First-principles data

At the MACE-MPA-0 (machine-learned potential) level, ordered LiMnP0.5As0.5 (P4mm) shows a frequency of the lowest Γ-point optical mode (negative values denote imaginary frequencies) of 138.1 cm-1. At the r²SCAN level, NaLaZr2O6 (Cmmm) shows a ΔHf of -3.4 eV per atom. At the r²SCAN level, CoWP (Pnma) (+0.5% strain applied along the [010] axis) shows an a of 5.744 Å, a lattice constant b of 3.747 Å, a length of lattice vector c of 6.680 Å, a mass per unit volume of 12.65 g/cm3, an average distance from each atom to its closest neighbor of 2.229 Å and a shortest Co nearest-neighbour distance of 2.165 Å. According to GGA-PBE, Zr4Ni2P5 (P-3m1) has a magnetic moment of 0.0 μB/atom.